First-principles data

Calculations on an O atom (bonded to 4 In; 3.72 Å from the defect) at interstitial H (charge -1; as H on metal; nearest metals In at 1.8 Å, In at 2.5 Å, In at 2.9 Å, Zn at 3.3 Å and Zn at 3.5 Å) in amorphous In-Ga-Zn oxide (In:Ga:Zn = 4:1:1) with LAK on r2SCAN geometries (remark: such values missed their lab check; a learned potential made the glass; usually not the lowest form at this charge; includes a lasting rearrangement of the glass) yield a quadrupole coupling C_Q of ¹⁷O of 2.46 MHz.

Calculations on gaseous GeFI3 (name: fluorotriiodogermane) with CCSD(T)//ωB97X-D3(BJ) yield a vertical ionization energy of 9.72 eV.

With ωB97M-V without VV10//ωB97X-D3(BJ), we obtain for gaseous HNCO (name: isocyanic acid) a dipole moment of 2.08 D and a mean static electronic polarizability of 3.40 Å³.

Calculations on AlHCl* on Mo(110) with r2SCAN+rVV10//rev-vdW-DF2 (remark: the same calculation in rev-vdW-DF2 missed its lab check; some starts fell apart, so it may be short-lived) yield a formation energy (against Al(s) and HCl(g)) of -3.02 eV.

With LAK on r2SCAN geometries, we obtain for an In atom (bonded to 6 O; 2.94 Å from the defect) at interstitial H (charge -1; as H on metal; nearest metals Ga at 1.8 Å, In at 2.0 Å, Ga at 2.9 Å, In at 2.9 Å and In at 3.0 Å) in InGaZnO4 in the amorphous state (remark: such values missed their lab check, which had only other elements; a learned potential made the glass; usually not the lowest form at this charge; the sign means little, as η is near 1) a quadrupole coupling C_Q of ¹¹⁵In of -134 MHz.

Calculations on the aqueous half-reaction [Ce(C2O4)(H2O)6]²⁺ + e⁻ ⇌ [Ce(C2O4)(H2O)6]⁺ (ligand, in any protonation state: oxalate) with ωB97M-V/C-PCM//B3LYP-D4 with no outer waters and a literature proton hydration energy (remark: the same calculation in ωB97M-V/SMD missed its lab check) yield a standard reduction potential vs SHE of 2.48 V.

With DFT-r2SCAN, we obtain for an O vacancy near the interface of monoclinic HfO2(001) on amorphous SiO2 (0.2 Å into the monoclinic HfO2 from interface 1, total charge +2, reaction: H in the O vacancy + H on a nearby anion → the vacancy + H2) (remark: one path at one site in one model; the bonds that change differ from those named; may include a change elsewhere in the stack; more than one step, with one saddle converged; only H's modes are counted; not checked against measurements) a zero-point correction to the forward barrier (with hydrogen) of -0.135 eV, a zero-point correction to the forward barrier (with deuterium) of -0.096 eV, a zero-point correction to the reverse barrier (with hydrogen) of 0.080 eV, a zero-point correction to the reverse barrier (with deuterium) of 0.056 eV, a zero-point correction to the reaction energy (with hydrogen) of -0.215 eV and a zero-point correction to the reaction energy (with deuterium) of -0.152 eV.

With r2SCAN ΔSCF, we obtain for a Hf atom (bonded to 5 O at 1.99 to 2.39 Å and 1 Ti at 2.96 Å; 2.7 Å into the monoclinic HfO2(001) from the electrode's outer plane) in a stack of HfO2 (monoclinic, (001) orientation) between TiN(111) electrode layers (remark: atoms' shifts narrowly missed their lab check; one small model of the interface; a final state screened by an electron from the metal, up to 1 eV under the poorly screened one; the oxide's binding energies are probably too high) a difference of the Hf 4f binding energy from that of gaseous HfF4 (the solid's counted from the Fermi level, and the gas's from the vacuum level) of -8.85 eV.

With harmonic transition-state theory on optB88-vdW//rev-vdW-DF2, we obtain for loss of hydrogen to the surface, cyclo[CH(SiH3)CHCHCHCH]* → cyclo[CH(SiH2)CHCHCHCH]* + H*, on Ru/Si-terminated CsCl-type RuSi(110) (remark: the same calculation in rev-vdW-DF2 missed its lab check on barriers; it probably has a faster way to split) a log10 of the forward rate constant in s⁻¹ (200 °C) of 10.8, a log10 of the forward rate constant in s⁻¹ (300 °C) of 11.2, a log10 of the forward rate constant in s⁻¹ (400 °C) of 11.5, a log10 of the backward rate constant in s⁻¹ (300 °C, per site at unit coverages) of 10.4 and a log10 of the reaction probability per collision from the gas (300 °C) of 0.0.

Calculations on an isolated pair of neutral K and Mn atoms (lowest electronic state found, spin-unrestricted) with scalar-relativistic r2SCAN yield a net number of unpaired spins (0.5 Å apart) of 0.00, a net number of unpaired spins (0.6 Å apart) of 0.00, a net number of unpaired spins (0.7 Å apart) of 0.00, a net number of unpaired spins (0.8 Å apart) of 0.00, a net number of unpaired spins (0.9 Å apart) of 0.00 and a net number of unpaired spins (1 Å apart) of 2.

With ωB97M-V/SMD//B3LYP-D4 with no outer waters, we obtain for the reaction of [Co(HO2)(H2O)5]⁺ with HO2⁻ in water yielding dissolved [Co(HO2)2(H2O)3] plus 2 H2O (ligand, in any protonation state: peroxide) (remark: this method missed its lab check; the method's mean absolute error on like measurements is 8.1 log units) a log10 of the binding constant at 25 °C of 9.5 and a standard Gibbs energy of reaction at 25 °C of -54.5 kJ/mol.

Calculations on cyclo[CH(SiCl3)CHCHCHCH] adsorbed on Si-terminated ZrSi2(021) (axes c < a < b) with rev-vdW-DF2 (remark: this method missed its lab check on binding energies) yield a harmonic free energy of adsorption at 10 Pa (200 °C) of 0.01 eV, a harmonic free energy of adsorption at 10 Pa (300 °C) of 0.31 eV and a harmonic free energy of adsorption at 10 Pa (400 °C) of 0.62 eV.

Calculations on an I atom (bonded to Hf of the surface; accepting an H bond from O) of reacted HI (split into I (on Hf) and H (on O)) on hydroxylated m-HfO2(-111) with terminal and bridging OH coverages of 2.3 and 2.3 nm⁻² (coverage 0.76 per nm²) with r2SCAN ΔSCF on r2SCAN+rVV10 geometries (remark: not checked against measurements; other products may be lower) yield a core-level I 3d5/2 binding-energy shift (relative to I bonded to H in gaseous HI) of -3.93 eV, an initial-state part of the I 3d5/2 shift (relative to I bonded to H in gaseous HI) of -1.83 eV and a final-state (screening) part of the I 3d5/2 shift (relative to I bonded to H in gaseous HI) of -2.10 eV.

Calculations on a hydrogen interstitial in zinc blende InP (charge -1, no free-carrier scattering, 1e20 defects/cm³) with r2SCAN + T-matrix and Boltzmann transport (remark: this method missed its lab check on dopants that give free carriers; the defect's scattering is probably a little low; rough, as an atom is too loosely held to be harmonic) yield a lattice thermal conductivity at 200 K of 24.0 W/(m K), a lattice thermal conductivity at 400 K of 16.1 W/(m K) and a lattice thermal conductivity at 600 K of 11.8 W/(m K).

With r2SCAN-D4//PBE0-D3(BJ), we obtain for the gas-phase reaction PCl3 + HF → PFCl2 + HCl (remark: not checked against measurements; the barrier from the reactants' complex may be much higher) an activation enthalpy at 298 K (one step, from separated reactants) of 120.3 kJ/mol.

Calculations on the gas-phase dissociation MeNO2 → NO2 + CH3 (parent molecule: nitromethane) with PBE0-D3(BJ)//ωB97X-D3(BJ) (remark: not checked against measurements) yield a bond dissociation energy at 0 K of 2.46 eV.

With DFT-r2SCAN, we obtain for an In atom (bonded to 5 O; 3.57 Å from the defect) at an O vacancy holding one H (charge +1; as H on metal; the missing O was bonded to 1 In and 3 Ga; nearest metals Ga at 2.0 Å, In at 2.3 Å, Ga at 2.4 Å, Ga at 2.9 Å and In at 3.6 Å) in non-crystalline In-Ga oxide of metal composition In:Ga = 1:5 (remark: not checked against measurements; a learned potential made the glass; without the cell's charged background, about 0.2 eV higher per unit of positive charge; with the core hole its sign may differ) an initial-state In 1s binding-energy shift (relative to its element's mean in the defect-free film) of 0.46 eV and an initial-state In 1s binding-energy shift (relative to the same atom without the defect) of 0.04 eV.

Calculations on gaseous Mo(EtCp)(CO)(NO) (name: carbonyl(ethylcyclopentadienyl)(nitrosyl)molybdenum) with binary-encounter-Bethe (BEB) theory on Hartree-Fock orbitals with an ωB97M-V threshold (remark: not checked against measurements; its ionization threshold is unsure; Hartree-Fock's electronic state may differ from DFT's) yield a peak total electron-impact ionization cross section of 26.2 Å² and an electron energy at the peak of the ionization cross section of 78 eV.

With RPBE//r2SCAN+rVV10, we obtain for the reaction O-SiHMe2* + H → O-SiMe2* + H2 (hydrogen abstraction by a radical; following O-H* + SiH2Me2 → O-SiHMe2* + H2; the grafted Si is bonded to one O of the surface) on α-cristobalite SiO2(101) with a single-silanol density of 4.9 nm⁻² (1.63 nm² cell) (remark: not checked against measurements; no saddle was found) an overall barrier (largest rise from any state to a later one, desorption included) of 0.00 eV.

With r2SCAN+rVV10, we obtain for Ga-doped tetragonal (P42/nmc) HfO2 with Ga on 18.8% of cation sites and compensating vacancies on 4.69% of O sites (stress-free, one quasi-random Hf26Ga6O61 cell) (remark: the tetragonal cell is distorted, and is tetragonal only on average) a density of 9.581 g/cm³ and an effective polar phonon frequency of 279 cm-1.

Calculations on silicon on the carbon site paired with a carbon vacancy in 4H-CSi (P63mc) (4H polytype, charge 0, C1 symmetry, local vibrational mode: the highest of 2, in a phonon gap) with DFT-r2SCAN (remark: its lab check passed, but had no case like this) yield a harmonic wavenumber of 657 cm-1 and a harmonic wavenumber (³⁰Si in place of ²⁸Si at the defect's Si) of 647 cm-1.

With r2SCAN on HSE06 geometries, we obtain for a strontium vacancy in antiferrodistortive O3SrTi (charge -1, spin 1/2, about C1 symmetry, nucleus: Sr with 12 O at 2.55 to 3.03 Å, 3.03 Å from the atom with the most spin) (remark: this charge is never the stable one; some of the distortion may be the host's own; the isotropic part lacks core polarization) an isotropic ⁸⁷Sr hyperfine coupling a of 3.91 MHz and an axial ⁸⁷Sr hyperfine coupling b (A∥ = a + 2b) of 0.02 MHz.

Calculations on phenol adsorbed on bare α-Al2O3(0001) (coverage 0.73 per nm², intact) with rev-vdW-DF2//r2SCAN+rVV10 yield an adsorption energy (negative if bound) of -1.54 eV.

Calculations on Ge cluster model Ge(OH)3-GeH3 undergoing Ge-Ge oxidation by peroxyacetic acid in water (3 further explicit waters, etchant at 1 mol/L, multistep oxidation) with LC-ωPBE-D3(BJ)/SMD//B3LYP-D4 (remark: this method missed its lab check; ωB97M-V's barriers for Ge and SiGe are far above those from measured etch rates) yield a Gibbs energy barrier at 25 °C (largest rise from the reactants or any minimum reached first) of 142.4 kJ/mol and a log10 of the Eyring rate per bond in s⁻¹ (25 °C, 1 mol/L of etchant) of -12.2.

With vdW-DF2, we obtain for (2,4-dimethylpentadienyl)(ethylcyclopentadienyl)ruthenium adsorbed on bare Co(0001) (coverage 0.68 per nm², intact) (remark: the same calculation in r2SCAN+rVV10 missed its lab check; partly dissociated, with a bond stretched by over 18%; at best metastable, as a reacted form is lower in r2SCAN+rVV10) an adsorption energy (negative if bound) of -0.12 eV.

With scalar-relativistic CCSD(T), we obtain for an isolated pair of neutral P and Ar atoms (lowest electronic state found, relative to the separate atoms) (remark: not checked against measurements) an interaction energy (0.15 Å apart) of 9684.6 eV, an interaction energy (0.2 Å apart) of 5572.7 eV, an interaction energy (0.25 Å apart) of 3513.5 eV, an interaction energy (0.3 Å apart) of 2401.6 eV, an interaction energy (0.35 Å apart) of 1743.7 eV and an interaction energy (0.4 Å apart) of 1244.8 eV.

With DFT-r2SCAN, we obtain for interstitial zinc at the 90° Shockley partial with an gallium core in AsGa (F-43m) (Burgers vector 1/6⟨112⟩, line along ⟨110⟩, glide plane (111), core structure: glide set, with the double-period reconstruction, one defect per 16.0 Å of line) a distance from Zn to its nearest atom (in the bulk, charge +2) of 2.51 Å and a Löwdin charge of Zn (in the bulk, charge +2) of 1.40 e.

With DFT-r2SCAN, we obtain for Nb on Al's site at the top of the slip by 1/6[11-2] on (111) in Al (Fm-3m) a distance from Nb to its nearest atom (on the site nearest the fault plane) of 2.75 Å, a distance from Nb to its nearest atom (far from the fault) of 2.81 Å and a relaxation volume (far from the fault) of 2.3 Å³.

Calculations on SiH3⁻ formation from La(SiH3)3 by gas-phase DEA with loss of neutral La(SiH3)2 with r2SCAN-D4//ωB97X-D3(BJ) (remark: not checked against measurements) yield a thermochemical threshold energy at 0 K of 0.89 eV.

Calculations on the reaction Si-CH3 + H2 → Si-H + CH4 of one molecule with one Si-CH3 bond in hydrogenated amorphous silicon carbide (SiC:H) with 42% H (modelled as Si40C44H60) (at one 1.89 Å bond picked for a low transition state, with the attacked Si bonded to 3 C and 1 Si, and the leaving C to 3 H and 1 Si at angles of 107°, 107° and 119° to the bond, at the transition state) with r2SCAN+rVV10 (remark: the glass is a bond-switching model; other bonds change too) yield an imaginary wavenumber with the rest of the glass held still of 1366 cm-1, a distance from the attacked Si to the leaving C of 2.27 Å, a distance from the attacked Si to the molecule's attacking H of 1.72 Å, a distance from the molecule's attacking H to the transferred H of 1.11 Å and a distance from the leaving C to the transferred H of 1.35 Å.

Calculations on CoSi2 (Fm-3m) (fluorite-type structure, in biaxial tension in (110), equal strains in the plane, free along its normal) with DFT-r2SCAN (remark: not checked against measurements; in r2SCAN an instability sets in before the peak) yield an ideal biaxial strength (first peak of the true stress) of 22.9 GPa, an engineering biaxial strain at the peak stress of 13.8 % and a ratio of the ideal strength to the biaxial modulus of 0.068.

With optB86b-vdW on r2SCAN geometries, we obtain for Ta migration by the vacancy mechanism in NiAl (Pm-3m) (on Al's site, paired with a vacancy of Al) (remark: not checked against measurements) a solute-vacancy binding energy (positive if they attract) of 0.34 eV.